Simulation summary

DFT (r2SCAN) gives KBaScMoO6 [P63mc] an energy of formation of -2.81 eV/atom. r2SCAN+rVV10 gives BiVS3 [Pnma] a shear modulus of 32 GPa and a Young's modulus of 79 GPa. DFT (r2SCAN) gives BaB2S [P4/mmm] a volume of 19.2 Å³/atom. DFT (r2SCAN) predicts that Ti5CN3 [P1] has a volume of 10.6 Å³/atom. DFT (PBEsol) gives Ta3Re2 [I4/mmm] a volume of 16.3 Å³/atom. DFT (PBEsol) gives TiV2AlB4 [P6_3/mmc] a density of 4.67 g/cm³, an energy above competing phases of 68 meV/atom and a states at Fermi level of 0.40 per eV per atom. DFT (r2SCAN) predicts that BaSc4Ir4 [P4/nmm] has a net moment of 0.00 μB/atom. DFT (r2SCAN) predicts that sodium metatantalate [R-3] has a density of 6.54 g/cm³, an energy above competing phases of 29 meV/atom and a cohesive energy of 6.36 eV/atom. Measurements on NaTaO3 (perovskite type, Pnma) find a density of 7.119 g/cm³ (X-ray cell volume). r2SCAN+rVV10 predicts that Na2AgSb [Cmcm] has a net moment of 0.00 μB/atom. DFT (r2SCAN) predicts that a (021) slab of NiPt6Al2 [Fmmm] has a work function of 5.00 eV. DFT (r2SCAN) gives Ra3Ge2Po6 [R-3c] a net moment of 0.00 μB/atom. hybrid DFT (HSE06) gives Sr2AgReO6 [P21/c] a calculated least direct gap of 2.45 eV and a calculated band gap with spin-orbit coupling of 2.33 eV. DFT (r2SCAN) predicts that Pb2(PO4)Cl [P2_1/c] has a calculated band gap of 3.75 eV. DFT (r2SCAN) gives Nb2Fe3Al [P6_3/mmc] a largest atomic moment of 2.29 μB, a magnetisation of 0.00 T, a size of the spin polarisation at Fermi level of 0.00 % and a lead of parallel spins over the best other order of -31 meV per magnetic atom. DFT (r2SCAN) gives TiAl5 [P4/nmm] an energy of formation of -0.26 eV/atom. DFT (r2SCAN) predicts that Hf6O11(CO3) [P-1] has a shear modulus of 68 GPa and a Young's modulus of 170 GPa.